Simulation summary

RPBE gives a single Co adatom on Co(0001) with Sn in a quarter of its top layer (remark: not checked against measurements; the added element's arrangement is assumed) an adatom migration barrier for hopping in the most favorable direction of 0.604 eV and an exchange-mechanism migration barrier of the adatom at the surface of 1.167 eV.
rev-vdW-DF2 gives F adatom on the Mo(110) surface with an initial Si areal density of 16.9 nm⁻² (periodic surface cell of 1.12 square nanometres) (remark: this method missed its lab check on clean surfaces) an E$_{ads}$ (negative if bound) of -5.19 eV and a shift in adsorption energy vs. the clean surface (positive if weaker) of -0.01 eV.
HSE06 (relaxed in HSE06) + transition-state theory with r²SCAN prefactors predicts that hydrogen interstitial (H_i) in a-In-Ga-Zn-O with In:Ga:Zn = 2:1:3 (N = 162 atoms, sample 1) (remark: a learned potential made the glass; the activation energy is too high, to judge by measurements) has a log10(D [cm²/s]) (q = +1, T = 100 °C) of -19.9, a log10(D [cm²/s]) (q = +1, T = 200 °C) of -16.1, a log10(D [cm²/s]) (q = +1, T = 300 °C) of -13.6 and a log10(D [cm²/s]) (q = +1, T = 400 °C) of -11.8.
LDA predicts that wurtzite AlN with Si on 6.25% of the cation sites and compensating vacancies on 2.08% of the cation sites ((0001) film at -3% biaxial strain, one quasi-random Al44Si3N48 cell) (remark: the same calculation in r2SCAN+rVV10 missed its lab check) has an ordinary component of the high-frequency dielectric tensor, E ⊥ c of 4.42 and a high-frequency relative permittivity ε$_{∞}$ along c of 4.71.
PBEsol on r²SCAN geometries gives Cu on Ti's site in amorphous Ti42Si8N50 (mean over sites) (remark: not checked against measurements; a learned potential made the glass; other atoms move most in some hops; some hops end in hardly any well; sites were chosen for an easy hop of the host's atom) a vacancy exchange barrier with a neighboring Ti vacancy of 0.44 eV.
CCSD(T)//ωB97X-D3(BJ) predicts that gaseous SiH2(CF3) (name: dihydrido(trifluoromethyl)silicon) (remark: not checked against measurements) has an IE_v of 9.52 eV, an IE_ad (rearranged cation structure) of 6.65 eV, a VEA of 1.59 eV and a vertical photodetachment energy of the anion of 2.85 eV.
scalar-relativistic PBE0 gives a single gas-phase pair of neutral Si and S atoms (classical trajectories on the repulsive branch of the lowest potential curve found, at the stated c.m. energy) (remark: not checked against measurements) a diffusion cross-section Q⁽¹⁾ at E = 100 eV of 2.99 Å², a diffusion cross-section Q⁽¹⁾ at E = 300 eV of 1.59 Å², a diffusion cross-section Q⁽¹⁾ at E = 1000 eV of 0.724 Å² and a diffusion cross-section Q⁽¹⁾ at E = 3000 eV of 0.296 Å².
transition-state theory on rev-vdW-DF2//r²SCAN+rVV10 predicts that the etch step (*N)2(*NH)Si(CH3) + H2O(g) → (*N)2Si(CH3)(OH)···*NH2 (H2O adding across the Si-N back bond (to *NH)) on (0001) face of beta-Si$_{3}$N$_{4}$ carrying 6.0 NH$_{2}$ and 6.0 NH groups per square nanometer (lateral cell size: 1.50 nm²) (remark: r2SCAN+rVV10 missed its lab check on barriers) has a log₁₀[r(1 Torr, 25 °C)/s⁻¹] for reaction from the gas phase (r per free site) of -24.9, a log₁₀[r(1 Torr, 250 °C)/s⁻¹] for reaction from the gas phase (r per free site) of -13.6, a log₁₀[r(1 Torr, 600 °C)/s⁻¹] for reaction from the gas phase (r per free site) of -7.4, a base-10 logarithm of the first-order rate constant in s⁻¹ for reaction of the adsorbed reactant at 25 °C of -21.1, a base-10 logarithm of the first-order rate constant in s⁻¹ for reaction of the adsorbed reactant at 250 °C of -6.9 and a base-10 logarithm of the first-order rate constant in s⁻¹ for reaction of the adsorbed reactant at 600 °C of 0.7.
PBE0-D3(BJ)/SMD//B3LYP-D4 gives the aqueous cleavage of the Ga-O bond of Ga(OH)2(H2O)-OSn(OH)3 (a cluster model of an oxide of In, Ga, Zn or Sn, such as IGZO or ITO) by H2O2 (keeping its O-O bond) (extra explicit waters: 3, etchant: 1 M, path: new group binds to the metal first) (remark: this method missed its lab check; the change with temperature is unreliable; the metal has fewer neighbors than in many solids, so may react far more easily than its film; the metal may hold too few waters; ωB97M-V's barriers on metals are below measured ones; forms with a further bridge, which can be much lower, were left out) a log10 of the reaction rate per bond in 1/s from the Eyring equation at 80 °C with 1 M etchant of 4.3.
r²SCAN-D4//ωB97X-D3(BJ) predicts that the gas-phase oxidative addition Ru(tmm)(CO)2 + CH4 → RuH(CH3)(tmm)(CO)2 (tmm: trimethylenemethane) (remark: the same calculation in ωB97M-V missed its lab check on transition metals' reaction enthalpies; a species has a lower, rearranged form) has a molar reaction enthalpy Δ$_{r}$H at T = 298 K of 182.3 kJ/mol.
r2SCAN predicts that an O atom (bonded to 1 In, 1 Ga and 1 Zn; 3.17 Å from the defect) at an O vacancy (charge +2; the missing O was bonded to 3 In and 1 Zn; nearest metals In at 2.4 Å, In at 2.5 Å, In at 2.6 Å, Zn at 2.8 Å and In at 3.5 Å) in amorphous indium gallium zinc oxide with an atomic ratio of In:Ga:Zn = 3:1:2 (remark: not checked against measurements; a learned potential made the glass; without the cell's charged background, about 0.2 eV higher per unit of positive charge; with the core hole its sign may differ) has an initial-state chemical shift of the O 1s binding energy from its mean in the defect-free film of 0.17 eV and a change in the atom's initial-state O 1s binding energy on introducing the defect of 0.16 eV.
transition-state theory on rev-vdW-DF2//r²SCAN+rVV10 gives the reaction Ru(EtCp)2 → C14H17Ru* + H* (by C-H scission, on the surface's metal atoms; Ru(EtCp)2 = bis(ethylcyclopentadienyl)ruthenium) at a full inhibitor layer of acetic acid (bound by AcOH → C2H3O2* + ½ H2; 5.6 per nm²), less one molecule per cell, on bare TiN(100) (1.78 nm² cell, gas at 10 Pa) (remark: not checked against measurements; its electronic state is in doubt; no saddle was found; the products lie above the transition state; with estimated vibrations) a log10 γ (γ = reaction probability per collision) at 250 °C of -11.3.
rev-vdW-DF2//r²SCAN+rVV10 gives the reaction O-H* + Ru(EtCp)2 → O-Ru(EtCp)* + EtCpH (Ru(EtCp)2 = bis(ethylcyclopentadienyl)ruthenium) at a full inhibitor layer of bis(dimethylamino)dimethylsilane (bound by SiMe2(NMe2)2 + H* → SiC4H12N* + C2H7N; 1.7 per nm²) on amorphous HfO$_{2}$ film surface with an areal OH density of 6.7/nm² (1.19 nm² periodic slab model) (remark: not checked against measurements; a surface atom is drawn up, over an unknown barrier; one patch of a glass that a learned potential made) a reaction energy from the separated reactants to the adsorbed products of 2.42 eV.
HISS predicts that an O vacancy with added H near the interface of amorphous Al2O3 on amorphous InGaZnO4 (5.1 Å into the amorphous Al2O3 from interface 2) (remark: one site in one model; one charge is only metastable; the passivant doesn't stay bonded at the defect; includes a wider rearrangement of the stack; its depth differs with its charge; the same calculation in HSE06 missed its lab check) has a +3/+2 CTL referenced to the VBM of amorphous InGaZnO$_{4}$ of 6.30 eV and a +3/+1 CTL referenced to the VBM of amorphous InGaZnO$_{4}$ of 3.84 eV.
LDA on r²SCAN geometries gives the APB on (111) in Pt$_{3}$Ti (Pm$\bar{3}$m) (displacement vector 1/2[1$\bar{1}$0]) (remark: the same calculation in r2SCAN missed its lab check) a fault energy per unit area of 272 mJ/m².
ωB97M-V//PBE0-D3(BJ) gives the gas-phase reaction Ga(hfac)3 + H2O → Ga(OH)(hfac)2 + Hhfac (hfac: hexafluoroacetylacetonato) (remark: not checked against measurements) a ΔH(298 K) of reaction of 84.8 kJ/mol, a ΔG (298 K, 1 bar) of 63 kJ/mol, a ΔG (500 K, 1 bar) of 47 kJ/mol and a ΔG (700 K, 1 bar) of 31 kJ/mol.
LAK on r²SCAN geometries predicts that a Zn atom (with a share of the trapped electrons; neighbours O at 2.00, 2.02 and 2.05 Å; nearest metal Zn at 2.51 Å; 1.75 Å from the defect) at an O vacancy (charge 0; the missing O was bonded to 1 Ga and 3 Zn; nearest metals Zn at 1.7 Å, Zn at 1.8 Å, Ga at 1.8 Å, Zn at 2.6 Å and In at 3.4 Å) in amorphous InGaZnO4 (remark: such values missed their lab check; a learned potential made the glass) has an electric quadrupole interaction constant C_Q(⁶⁷Zn) of -13.9 MHz and a quadrupole asymmetry parameter η of 0.69.
harmonic transition-state theory on RPBE//rev-vdW-DF2 predicts that the reaction SiH$_{3}$CH$_{3}$* → CH$_{3}$* + SiH$_{3}$* on Ru/Si-terminated CsCl-type RuSi(110) (remark: it probably has a faster way to split) has a lg(k$_{fwd}$/s⁻¹) at 200 °C of -2.9, a lg(k$_{fwd}$/s⁻¹) at 300 °C of -0.2, a lg(k$_{fwd}$/s⁻¹) at 400 °C of 1.7, a log10 of the reverse reaction rate per site in s⁻¹ at unit coverages and 300 °C of 6.1 and a base-10 logarithm of the reactive sticking coefficient at 300 °C of -9.1.
r²SCAN + Boltzmann transport with a constant mean free path predicts that Ba$_{3}$Cd$_{2}$As$_{4}$ (C2/m) (r2SCAN-relaxed structure, b < c < a) (remark: this method missed its lab check; without dispersion, so weakly bound layers or chains may lie too far apart; its Fermi surface is small, so slight doping could change this greatly; it has a gap, or nearly one, in some functional, so may be no metal; the bands' parts of the mean Hall coefficient nearly cancel, so unequal scattering could change even its sign; so anisotropic that a polycrystal's value can lie far from the mean) has a Hall carrier density at 295 K from the absolute value of the average Hall coefficient of 0.159 ×10²² cm⁻³ and a ratio of Hall mobility to mean free path (in nm) at 295 K of 1.49 cm2/V·s.
DD-PBE0 on HSE06 geometries predicts that C$_{i}$ in 2H-aluminum nitride (charge +3, spin 1/2, about C3v symmetry, nucleus: Al with 3 N at 1.83 to 1.85 Å, 3.86 Å from the atom with the most spin, mean of 3 alike) (remark: this charge is never the stable one; a lower, rearranged state exists) has a quadrupole coupling constant C$_{Q}$(²⁷Al) of 26.7 MHz and a spin-up minus spin-down electron count in the atom's Voronoi cell of 0.007 electrons.
harmonic transition-state theory on rev-vdW-DF2 gives the elementary step SiHF* + * → SiH* + F* on NiSi$_{2}$(111) with Si termination (remark: this method missed its lab check on barriers) a lg(k$_{fwd}$/s⁻¹) at 200 °C of 5.8, a lg(k$_{fwd}$/s⁻¹) at 300 °C of 7.0, a lg(k$_{fwd}$/s⁻¹) at 400 °C of 7.8 and a log10 of the reverse reaction rate per site in s⁻¹ at unit coverages and 300 °C of 4.4.
optB88-vdW//r²SCAN+rVV10 gives the reaction O-[C3H9Si]* + CoCp2 → O-Co(C5H5)* + [C3H9Si]C5H5 (CoCp2 = bis(cyclopentadienyl)cobalt) at a full inhibitor layer of (dimethylamino)trimethylsilane (bound by SiMe3(NMe2) + H* → SiC3H9* + C2H7N; 0.7 per nm²) on SiOCH, modeled as methylated amorphous SiO$_{2}$ with 2.8 Si-CH$_{3}$ and 1.4 OH per nm² (1.45 nm² periodic slab model) (remark: not checked against measurements; a higher saddle may lie on the way; from a constrained structure, not a true saddle; one patch of a glass that a learned potential made; the slab may have a lower form) a transition-state energy referenced to the reactants at infinite separation of 1.98 eV and a barrier height measured from the adsorbed state of 2.75 eV.
ωB97M-V//ωB97X-D3(BJ) gives gaseous WO(NH2)⁺ (cation of: amidooxotungsten) (remark: a ground state's spin is unsure) a spin multiplicity of the lowest electronic state of 3.
r²SCAN+rVV10//rev-vdW-DF2 predicts that the reaction Ru(cymene)(chd)* → Ru(cyclo[C(CH(CH3)2)CHCHC(CH2)CHCH])(chd)* + H* on Ru(0001) precovered with 5.7 NH per nm² (1.59 nm² cell, chd: 1,3-cyclohexadiene, cymene: p-cymene) (remark: the same calculation in rev-vdW-DF2 missed its lab check on clean surfaces' barriers; it binds differently on the clean surface) has a transition-state energy relative to that on the clean surface, both referenced to the gas phase of 1.11 eV.
HSE06//r²SCAN+rVV10 gives HF-adsorbed bixbyite Y$_{2}$O$_{3}$(111) (1.5 HF/nm², initially bare) (in-plane supercell area: 1.94 nm2) a shift of the vacuum level from the unmodified surface, relative to the potential deep in the slab of -0.33 eV.
HSE06 ΔSCF on r²SCAN+rVV10 geometries predicts that a C atom (in C2H3O2; bonded to 3 H and C) of reacted acetic acid (split into C2H3O2 (on Ga) and H (on O)) on clean β-Ga$_{2}$O$_{3}$(010) surface (coverage 0.73 × 10¹⁴ cm⁻²) (remark: not checked against measurements; the surface is metastable, as it has a lower form; other products may be lower) has a chemical shift ΔE$_{b}$ of the carbon 1s binding energy relative to carbon bonded to 3 hydrogen atoms and to carbon in AcOH vapour of 0.04 eV.
RPBE ΔSCF on r²SCAN+rVV10 geometries gives an N atom (bonded to H, C and N, and to Rh of the surface) of intact adsorbed benzotriazole on adsorbate-free Rh (111) facet (coverage 1.01 × 10¹⁴ cm⁻²) (remark: its lab check passed, but had no case like this) a N 1s core-level binding energy (CLBE, Fermi-level reference, aligned to one measured peak) of 400.26 eV.
r2SCAN predicts that tetragonal (P42/nmc) ZrO2 with Ga on 3.12% of the cation sites and Ta on 3.12% of the cation sites (stress-free, one quasi-random Zr30GaTaO64 cell) (remark: the same calculation in r2SCAN+rVV10 missed its lab check; linear only in small fields) has an average clamped static dielectric constant of 70.6, a lowest principal low-frequency permittivity at constant strain, electronic plus ionic of 18.4, an intermediate principal clamped static permittivity ε^S of 93.5 and a highest principal static k value at fixed strain of 100.1.
ωB97M-V//r²SCAN+rVV10 gives the reaction Al(HCOO)3* + 3 H* (on O) → Al vacancy holding 3 H + Al(HCOO)3(g) at a top Al atom (originally bonded to 3 O) on amorphous Al$_{2}$O$_{3}$ at zero adsorbate coverage (in-plane supercell area: 1.11 nm2) (remark: not checked against measurements; one patch of a glass that a learned potential made) an energy required for desorption of the etch product of 4.25 eV.
transition-state theory on HSE06-D3(BJ)//r²SCAN+rVV10 with a ωB97M-V cluster correction gives the reaction SnH2* → Sn* + H2(g) (elimination from an adsorbed fragment; the group's H leaves with one of its own H atoms) bridging neighbouring atoms of two dimers in one row (Si and Si) on otherwise H-covered Si(001)-2×1 (2.36 nm² cell) (remark: not checked against measurements) a log₁₀[k(400 °C)/s⁻¹] for the barrier-crossing step of 0.1, a log₁₀[k(600 °C)/s⁻¹] for the barrier-crossing step of 3.1, a log₁₀[k(800 °C)/s⁻¹] for the barrier-crossing step of 5.1 and a log₁₀[k(1000 °C)/s⁻¹] for the barrier-crossing step of 6.4.
ωB97M-V/SMD//B3LYP-D4 with no outer waters predicts that the aqueous conversion of [Cu(C2H8N2)(OH)] (distorted T-shaped, singlet, ligand bound by 2 amine N) to [Cu(C2H8N2)(OH)] (linear, singlet, ligand bound by 1 amine N) (ligand, in any protonation state: ethylenediamine) (remark: not checked against measurements) has a standard free energy change ΔG° at 25 °C of -0.8 kJ/mol.
r²SCAN+rVV10 gives the reaction Si-N + H2O → Si-OH + H-N of one molecule with one Si-N bond in silicon-rich hydrogenated amorphous silicon nitride (SiN:H) with 13% H (modelled as Si52N56H16) (at one 1.73 Å bond picked as typical, with the attacked Si bonded to 1 H, 2 N and 1 Si, and the leaving N to 3 Si at angles of 108° and 127° to the bond) (remark: this method missed its lab check on reaction energies; the glass is a bond-switching model; the attacked bond doesn't fully break) a net reaction energy E$_{rxn}$ (reference: molecule in vacuum and empty glass matrix, negative values favorable) of 0.42 eV.